Simulation summary

According to hybrid DFT (HSE06), a substitutional Sc impurity at the Mo site in trigonal molybdenum mononitride (MoN) (space group P3m1, trigonal) (on 1 of 18 sublattice sites) has a DOS near E_F (about ±0.4 eV) of 0.421 states/eV per atom.
According to vdW-DF-C09, a substitutional vanadium impurity at the Si site in tetragonal ZrNi₂Si₂ (space group I4/mmm, tetragonal) (on 1 of 10 sublattice sites) (remark: doubtful: it includes the strain energy of another functional's geometry) has an energy of substitution of 2.83 eV.
According to r2SCAN+D3(BJ)-ATM+SOC, the (101̄0) face of hexagonal Sc₆ZnBi₂ (space group P6̄2m, hexagonal) (20.2 Å thick) (remark: doubtful: it includes the strain energy of another functional's geometry) has a γ_surf of 1.18 J/m^2.
At the r2SCAN+rVV10 level, trigonal SrFeO₆I (space group P312, trigonal) (remark: not the ground state; doubtful) shows a directionally averaged hole effective mass (harmonic mean) of 4.148 m0.
According to DFT-PBEsol, tetragonal B₄C₂SeS (space group I4̄, tetragonal) has a median optical transition energy of 6.777 eV and a ΔH_mix relative to B₂CS (I4̄2d) and B₂CSe (I4̄2d) of 14.22 meV per atom.
According to DFT (r2SCAN), the (110) face of tetragonal Sc₄Ru₃Si (space group P4/mmm, tetragonal) (6.9 Å thick) has a γ_surf of 1.93 J/m^2.
At the DFT-PBEsol level, a neutral missing Rh atom (site 1 of 3) in tetragonal La₂HfRh₄Ge₃ (space group P4̄m2, tetragonal) (30-atom cell, chemical potentials of the pure elements) shows a ΔE_f of 2.11 eV.
At the DFT (r2SCAN) level, monoclinic ordered Hf₀.₁₂₅Zr₀.₈₇₅Si (space group Cm, monoclinic) shows a theoretical band gap E_g of 0.00 eV.
At the SCAN+rVV10 level, a neutral Ti-on-Zr antisite defect in tetragonal HfZr₄TiSi₄ (space group P4/m, tetragonal) (30-atom supercell) shows a DOS near E_F (about ±0.4 eV) of 0.757 states/eV per atom.
At the DFT-PBEsol level, a substitutional Al impurity at the In site in D022 Pd₃In (on 1 of 8 sublattice sites) shows a DOS near E_F (about ±0.4 eV) of 0.583 states/eV per atom.
According to HISS, the (110) face of tetragonal Ta₈Co (space group I4/mmm, tetragonal) (13.5 Å thick) (remark: doubtful: it includes the strain energy of another functional's geometry) has a γ_surf of 2.89 J/m^2.
According to DFT (LDA), a substitutional Br impurity at the S site in orthorhombic Pb₃ZnSTe₃ (space group Amm2, orthorhombic) (on 1 of 4 sublattice sites) has a theoretical largest gap near E_F of 0.802 eV and a theoretical highest occupied to lowest unoccupied eigenvalue gap of 0.000 eV.
At the r2SCAN+rVV10+SOC level, the (112̄0) face of hexagonal CaAuAs (space group P6̄m2, hexagonal) (10.8 Å thick) shows an electron work function of 3.89 eV.
At the DFT (r2SCAN) level, NiPd3Al4Pb4 (space group P-43m) shows a volume per atom of 20.5 Å3/atom.
According to hybrid DFT (HSE06), the (010) face of monoclinic La₃Rh₂In₃ (space group C2/m, monoclinic) (9.6 Å thick) has an electron work function of 3.41 eV.
At the PBE0 level, triclinic InAl₅PAs₅ (space group P1, triclinic) shows a theoretical largest gap near E_F of 2.833 eV and a theoretical highest occupied to lowest unoccupied eigenvalue gap of 2.833 eV.